Computed values

[r2SCAN + transition-state theory] H_i defect in amorphous Al-Sn-Zn oxide, cation ratio Al:Sn:Zn = 1:2:4, site average (remark: a learned potential made the glass; not checked against measurements): common logarithm of the proton jump frequency in s⁻¹ from one O to another over the lowest barrier, charge state +1, at 100 °C = 5.8, common logarithm of the proton jump frequency in s⁻¹ from one O to another over the lowest barrier, charge state +1, at 250 °C = 7.8, common logarithm of the proton jump frequency in s⁻¹ from one O to another over the lowest barrier, charge state +1, at 400 °C = 9.0
[PBEsol ΔSCF on HSE06 geometries] 4H-SiC substrate with its polar faces covered by nitrided SiO2, Si atom (bonded to 4 C at 1.86 to 1.95 Å; 2.5 Å from the defect's centre; 0.7 Å into the 4H-SiC from the interface at the Si face (0001) of 4H-SiC) at interstitial H (charge 0; spin moment 1 μB; 1.1 Å into the amorphous SiO2 from the interface at the Si face (0001) of 4H-SiC) in a stack (remark: atoms' shifts narrowly missed their lab check; one small model of the interface; the frozen core made Si's shifts 12% too large in test molecules): initial-state term of ΔEB(Si 2p) relative to the same atom in the defect-free model = -0.13 eV, final-state contribution to the Si 2p core-level shift relative to the same atom without the defect = 0.06 eV